DFT results

Cu-Ag-Au compound Cu2Ag3Au4 (C2/m, monoclinic) by r2SCAN -> EFG Vzz (Cu) 0.95 ×10²¹ V/m², (Vxx − Vyy)/Vzz at the Cu site 0.38, magnitude of e²qQ/h at the Cu site 5.07 MHz, highest NQR transition frequency for Cu 2.59 MHz
strontium copper germanide (SrCu6Ge2) (P4/mmm, tetragonal) by r2SCAN -> EFG Vzz (Sr) -0.17 ×10²¹ V/m², (Vxx − Vyy)/Vzz at the Sr site 0.00, magnitude of e²qQ/h at the Sr site 1.23 MHz, highest NQR transition frequency for Sr 0.205 MHz, EFG Vzz (Ge) 8.70 ×10²¹ V/m², (Vxx − Vyy)/Vzz at the Ge site 0.00
sodium calcium protactinium sulfide (Na3Ca2PaS6) (C2/m, monoclinic) by r2SCAN -> EFG Vzz (Ca) 0.84 ×10²¹ V/m², (Vxx − Vyy)/Vzz at the Ca site 0.12, magnitude of e²qQ/h at the Ca site 0.826 MHz, highest NQR transition frequency for Ca 0.177 MHz, EFG Vzz (Pa) 5.64 ×10²¹ V/m², (Vxx − Vyy)/Vzz at the Pa site 0.51
barium zinc phosphide (BaZn3P3) (Pm-3n, cubic) by r2SCAN -> EFG Vzz (Ba) 0.00 ×10²¹ V/m², EFG Vzz (Zn) -2.97 ×10²¹ V/m², (Vxx − Vyy)/Vzz at the Zn site 0.00, magnitude of e²qQ/h at the Zn site 8.77 MHz, highest NQR transition frequency for Zn 2.63 MHz, EFG Vzz (P) 4.23 ×10²¹ V/m²
rhenium technetium oxide (ReTcO6) (Fm-3m, cubic) by r2SCAN -> EFG Vzz (Re) 0.00 ×10²¹ V/m², EFG Vzz (Tc) 0.00 ×10²¹ V/m², EFG Vzz (O) 4.59 ×10²¹ V/m², (Vxx − Vyy)/Vzz at the O site 0.00, magnitude of e²qQ/h at the O site 2.84 MHz, highest NQR transition frequency for O 0.853 MHz
Cu2InAlSe2S2 (P1) by r2SCAN -> EFG Vzz (In) -1.71 ×10²¹ V/m², (Vxx − Vyy)/Vzz at the In site 0.10, magnitude of e²qQ/h at the In site 31.8 MHz, highest NQR transition frequency for In 5.30 MHz, EFG Vzz (Al) 0.46 ×10²¹ V/m², (Vxx − Vyy)/Vzz at the Al site 0.70
francium potassium tantalum telluride (FrK2TaTe4) (I-42m, tetragonal) by r2SCAN+rVV10 -> EFG Vzz (Ta) 0.106 ×10²¹ V/m², (Vxx − Vyy)/Vzz at the Ta site 0.00, magnitude of e²qQ/h at the Ta site 8.11 MHz, highest NQR transition frequency for Ta 1.74 MHz, EFG Vzz (Te) 3.06 ×10²¹ V/m², (Vxx − Vyy)/Vzz at the Te site 0.17
chromium tantalum sulfide (Cr2TaS6) (C2/m, monoclinic) by r2SCAN+rVV10 -> EFG Vzz (Cr) 3.62 ×10²¹ V/m², (Vxx − Vyy)/Vzz at the Cr site 0.64, magnitude of e²qQ/h at the Cr site 13.1 MHz, highest NQR transition frequency for Cr 7.00 MHz, EFG Vzz (Ta) -14.1 ×10²¹ V/m², (Vxx − Vyy)/Vzz at the Ta site 0.59
MoCr4Ga (F-43m) by r2SCAN -> EFG Vzz (Mo) 0.00 ×10²¹ V/m², EFG Vzz (Cr) -4.91 ×10²¹ V/m², (Vxx − Vyy)/Vzz at the Cr site 0.00, magnitude of e²qQ/h at the Cr site 17.8 MHz, highest NQR transition frequency for Cr 8.91 MHz, EFG Vzz (Ga) 0.00 ×10²¹ V/m²
actinium chromium oxide (AcCrO3) (Pm-3m, cubic) by r2SCAN+U -> EFG Vzz (Cr) 0.00 ×10²¹ V/m², EFG Vzz (Ac) 0.00 ×10²¹ V/m², EFG Vzz (O) 4.75 ×10²¹ V/m², (Vxx − Vyy)/Vzz at the O site 0.00, magnitude of e²qQ/h at the O site 2.94 MHz, highest NQR transition frequency for O 0.881 MHz
sodium europium aluminum phosphide (Na3Eu3AlP4) (P63mc, hexagonal) by r2SCAN -> EFG Vzz (Na) 1.20 ×10²¹ V/m², (Vxx − Vyy)/Vzz at the Na site 0.93, magnitude of e²qQ/h at the Na site 3.03 MHz, highest NQR transition frequency for Na 1.72 MHz, EFG Vzz (Eu) -7.43 ×10²¹ V/m², (Vxx − Vyy)/Vzz at the Eu site 0.70
BiO6SrTe (P-31c, trigonal) by r2SCAN -> EFG Vzz (Sr) -1.14 ×10²¹ V/m², (Vxx − Vyy)/Vzz at the Sr site 0.00, magnitude of e²qQ/h at the Sr site 8.37 MHz, highest NQR transition frequency for Sr 1.40 MHz, EFG Vzz (Bi) 17.8 ×10²¹ V/m², (Vxx − Vyy)/Vzz at the Bi site 0.00
Zr-Au-Al compound Zr2Au3Al (Fmmm, orthorhombic) by r2SCAN -> EFG Vzz (Al) 3.15 ×10²¹ V/m², (Vxx − Vyy)/Vzz at the Al site 0.21, magnitude of e²qQ/h at the Al site 11.2 MHz, highest NQR transition frequency for Al 3.32 MHz
Nb-V-Al compound NbVAl2 (I4/mmm, tetragonal) by r2SCAN -> EFG Vzz (Nb) 3.99 ×10²¹ V/m², (Vxx − Vyy)/Vzz at the Nb site 0.13, magnitude of e²qQ/h at the Nb site 30.8 MHz, highest NQR transition frequency for Nb 5.14 MHz, EFG Vzz (V) 3.97 ×10²¹ V/m², (Vxx − Vyy)/Vzz at the V site 0.01
thallium calcium bismuth oxide (TlCaBiO4) (Imma, orthorhombic) by r2SCAN -> EFG Vzz (Tl) -8.79 ×10²¹ V/m², (Vxx − Vyy)/Vzz at the Tl site 0.35, EFG Vzz (Ca) -0.21 ×10²¹ V/m², (Vxx − Vyy)/Vzz at the Ca site 0.84, magnitude of e²qQ/h at the Ca site 0.209 MHz, highest NQR transition frequency for Ca 0.041 MHz
La2CoInSn (P4/mmm) by r2SCAN -> EFG Vzz (Sn) -10.2 ×10²¹ V/m², (Vxx − Vyy)/Vzz at the Sn site 0.00
hafnium telluride (HfTe) (P-6m2, hexagonal) by r2SCAN -> EFG Vzz (Hf) 3.47 ×10²¹ V/m², (Vxx − Vyy)/Vzz at the Hf site 0.00, magnitude of e²qQ/h at the Hf site 282 MHz, highest NQR transition frequency for Hf 60.5 MHz, EFG Vzz (Te) 4.90 ×10²¹ V/m², (Vxx − Vyy)/Vzz at the Te site 0.00
YMg6Ag2 (P4/mmm) by r2SCAN -> EFG Vzz (Y) 2.85 ×10²¹ V/m², (Vxx − Vyy)/Vzz at the Y site 0.00, EFG Vzz (Ag) -3.28 ×10²¹ V/m², (Vxx − Vyy)/Vzz at the Ag site 0.00
As4HfNi2Pd2TiZr (Pm, monoclinic) by r2SCAN -> EFG Vzz (Hf) -11.3 ×10²¹ V/m², (Vxx − Vyy)/Vzz at the Hf site 0.46, magnitude of e²qQ/h at the Hf site 918 MHz, highest NQR transition frequency for Hf 193 MHz, EFG Vzz (Zr) 4.95 ×10²¹ V/m², (Vxx − Vyy)/Vzz at the Zr site 0.70
CaZr2TeO8 (Cmmm) by r2SCAN -> EFG Vzz (Ca) 5.54 ×10²¹ V/m², (Vxx − Vyy)/Vzz at the Ca site 0.37, magnitude of e²qQ/h at the Ca site 5.47 MHz, highest NQR transition frequency for Ca 1.15 MHz, EFG Vzz (Zr) 7.00 ×10²¹ V/m², (Vxx − Vyy)/Vzz at the Zr site 0.21
cesium potassium calcium chloride (Cs2KCa2Cl7) (I4/mmm, tetragonal) by r2SCAN+rVV10 -> EFG Vzz (Cs) -2.89 ×10²¹ V/m², (Vxx − Vyy)/Vzz at the Cs site 0.00, magnitude of e²qQ/h at the Cs site 0.239 MHz, highest NQR transition frequency for Cs 0.051 MHz, EFG Vzz (K) 0.181 ×10²¹ V/m², (Vxx − Vyy)/Vzz at the K site 0.00
CrSn(PO4)2 (P21/m) by r2SCAN+U -> EFG Vzz (Cr) 5.42 ×10²¹ V/m², (Vxx − Vyy)/Vzz at the Cr site 0.08, magnitude of e²qQ/h at the Cr site 19.7 MHz, highest NQR transition frequency for Cr 9.84 MHz, EFG Vzz (Sn) 9.91 ×10²¹ V/m², (Vxx − Vyy)/Vzz at the Sn site 0.67
BaCu2ZrS4 (I222) by r2SCAN -> EFG Vzz (S) 3.95 ×10²¹ V/m², (Vxx − Vyy)/Vzz at the S site 0.38, magnitude of e²qQ/h at the S site 6.63 MHz, highest NQR transition frequency for S 3.39 MHz
ordered Mg0.5Zn0.5Te (P-4m2, tetragonal) by r2SCAN+rVV10 -> EFG Vzz (Mg) -0.35 ×10²¹ V/m², (Vxx − Vyy)/Vzz at the Mg site 0.00, magnitude of e²qQ/h at the Mg site 1.70 MHz, highest NQR transition frequency for Mg 0.511 MHz, EFG Vzz (Zn) 0.63 ×10²¹ V/m², (Vxx − Vyy)/Vzz at the Zn site 0.00